Formula  System  Theory  Remark  Initial-state O 1s binding-energy shift (relative to its element's mean in the defect-free film) [eV]  Initial-state O 1s binding-energy shift (relative to the same atom without the defect) [eV]
amorphous InGaZnO4 of low density (5.24 g/cm³)  O atom (bonded to 1 Ga and 2 Zn; 3.78 Å from the defect) at an O vacancy (charge +2; the missing O was bonded to 2 Ga and 1 Zn; nearest metals Ga at 2.2 Å, Zn at 2.3 Å, Ga at 2.6 Å, Zn at 3.0 Å and Ga at 3.3 Å)  r2SCAN meta-GGA  not checked against measurements; a learned potential made the glass; the structure isn't a minimum in HSE06; includes a lasting rearrangement of the glass; without the cell's charged background, about 0.2 eV higher per unit of positive charge; with the core hole its sign may differ  -0.57  -0.16